Calculated properties

Task: estimate the PET-OMAD-S (machine-learned potential) result for Y3ScAs3S (Amm2).
Answer: transverse wave speed cT in a polycrystalline solid 3.193 km/s and Debye temperature derived from elastic moduli 376.4 K

Q: What does PET-OMAD-S (machine-learned potential) give for Cu2Ga2Se3S (C2)?
A: The transverse wave speed cT in a polycrystalline solid is 2.306 km/s and the Debye temperature derived from elastic moduli is 280.5 K.

Task: estimate the r²SCAN result for In4P2AsSb (I-4).
Answer: transverse wave speed cT in a polycrystalline solid 2.384 km/s and Debye temperature derived from elastic moduli 258.8 K

Task: estimate the SevenNet-l3i5 (machine-learned potential) result for Ca2AlGaO5 (Cm).
Answer: transverse wave speed cT in a polycrystalline solid 3.912 km/s and Debye temperature derived from elastic moduli 564.6 K

Task: estimate the PET-MAD-S 1.6 (machine-learned potential) result for Sr2AgAuBi2 (Cm).
Answer: transverse wave speed cT in a polycrystalline solid 1.700 km/s and Debye temperature derived from elastic moduli 180.8 K

Task: estimate the GGA-PBEsol result for Ca6S5Te (C2/m).
Answer: transverse wave speed cT in a polycrystalline solid 3.498 km/s and Debye temperature derived from elastic moduli 401.1 K

Task: estimate the GGA-PBEsol result for MgZn2Hg3Se4Te2 (Cm).
Answer: transverse wave speed cT in a polycrystalline solid 1.607 km/s and Debye temperature derived from elastic moduli 177.3 K

Task: estimate the GGA-PBEsol result for aluminum vanadate (Cmcm).
Answer: transverse wave speed cT in a polycrystalline solid 4.390 km/s and Debye temperature derived from elastic moduli 656.2 K

Q: What does GGA-PBEsol give for Mg5AsP7 (Cm)?
A: The transverse wave speed cT in a polycrystalline solid is 3.920 km/s and the Debye temperature derived from elastic moduli is 490.0 K.

Task: estimate the Stillinger-Weber (force field) result for Cd3HgZn2Te3Se3 (Cm).
Answer: transverse wave speed cT in a polycrystalline solid 1.972 km/s and Debye temperature derived from elastic moduli 213.7 K

Q: What does PET-OMat-S (machine-learned potential) give for Ca2Os2SiGeC (Cm)?
A: The transverse wave speed cT in a polycrystalline solid is 2.700 km/s and the Debye temperature derived from elastic moduli is 340.8 K.

Task: estimate the GGA-PBEsol result for MgZnHgO3 (P2/m).
Answer: transverse wave speed cT in a polycrystalline solid 1.878 km/s and Debye temperature derived from elastic moduli 277.5 K

Q: What does HSE give for Fe2Co3Ge (P-3m1)?
A: The transverse wave speed cT in a polycrystalline solid is 3.568 km/s and the Debye temperature derived from elastic moduli is 519.3 K.

Q: What does GGA-PBEsol give for GaAl4P5 (I-4m2)?
A: The transverse wave speed cT in a polycrystalline solid is 4.172 km/s and the Debye temperature derived from elastic moduli is 505.9 K.

Task: estimate the GGA-PBEsol result for TaNb2C2 (P4/mbm).
Answer: transverse wave speed cT in a polycrystalline solid 3.704 km/s and Debye temperature derived from elastic moduli 538.5 K

Q: What does GGA-PBEsol give for BaSrCdAs2 (Cmc2_1)?
A: The transverse wave speed cT in a polycrystalline solid is 2.147 km/s and the Debye temperature derived from elastic moduli is 229.8 K.

Q: What does MACE-MPA-0 (machine-learned potential) give for YIn2Sc3O6 (C2/m)?
A: The transverse wave speed cT in a polycrystalline solid is 2.904 km/s and the Debye temperature derived from elastic moduli is 380.8 K.

Task: estimate the GGA-PBEsol result for Sc2MnAgC (P4/mmm).
Answer: transverse wave speed cT in a polycrystalline solid 3.528 km/s and Debye temperature derived from elastic moduli 468.0 K

Task: estimate the PET-OMat-S (machine-learned potential) result for YSc2Pt6Pd3 (C2/m).
Answer: transverse wave speed cT in a polycrystalline solid 2.235 km/s and Debye temperature derived from elastic moduli 292.3 K

Task: estimate the HSE result for Al5P3O3 (Pmm2).
Answer: transverse wave speed cT in a polycrystalline solid 4.157 km/s and Debye temperature derived from elastic moduli 529.2 K

Task: estimate the GGA-PBEsol result for Li2LaYSe4 (P2/m).
Answer: transverse wave speed cT in a polycrystalline solid 2.206 km/s and Debye temperature derived from elastic moduli 254.7 K

Task: estimate the GGA-PBEsol result for Ba3GeS4O (R3m).
Answer: transverse wave speed cT in a polycrystalline solid 1.911 km/s and Debye temperature derived from elastic moduli 211.2 K

Task: estimate the GGA-PBEsol result for BaAsPN4 (Cc).
Answer: transverse wave speed cT in a polycrystalline solid 3.394 km/s and Debye temperature derived from elastic moduli 463.7 K

Q: What does PET-OMat-S (machine-learned potential) give for K2InBiI4Br2 (P1)?
A: The transverse wave speed cT in a polycrystalline solid is 0.989 km/s and the Debye temperature derived from elastic moduli is 92.17 K.

Q: What does GGA-PBEsol give for Mg4InGaBi2N8 (Pm)?
A: The transverse wave speed cT in a polycrystalline solid is 3.060 km/s and the Debye temperature derived from elastic moduli is 421.6 K.

Task: estimate the HISS result for ZnLuGaSe2STe (P1).
Answer: transverse wave speed cT in a polycrystalline solid 1.429 km/s and Debye temperature derived from elastic moduli 157.8 K

Q: What does MACE-MPA-0 (machine-learned potential) give for Pt6SnPb5 (R32)?
A: The transverse wave speed cT in a polycrystalline solid is 1.398 km/s and the Debye temperature derived from elastic moduli is 165.6 K.

Q: What does PET-OMAD-S (machine-learned potential) give for BeAg2IBr3 (Cm)?
A: The transverse wave speed cT in a polycrystalline solid is 0.946 km/s and the Debye temperature derived from elastic moduli is 102.7 K.

Q: What does GGA-PBEsol give for ZnCdHg2SeS2Te (Pm)?
A: The transverse wave speed cT in a polycrystalline solid is 1.548 km/s and the Debye temperature derived from elastic moduli is 174.1 K.

Q: What does PET-OMAD-S (machine-learned potential) give for CaPbF4 (P4/mmm)?
A: The transverse wave speed cT in a polycrystalline solid is 2.228 km/s and the Debye temperature derived from elastic moduli is 300.6 K.

Task: estimate the PET-OMat-S (machine-learned potential) result for CrMoAu10 (C2/m).
Answer: transverse wave speed cT in a polycrystalline solid 1.382 km/s and Debye temperature derived from elastic moduli 178.8 K

Task: estimate the PET-OMAD-S (machine-learned potential) result for Ca2CuAuZn4Sn2 (Amm2).
Answer: transverse wave speed cT in a polycrystalline solid 1.654 km/s and Debye temperature derived from elastic moduli 204.1 K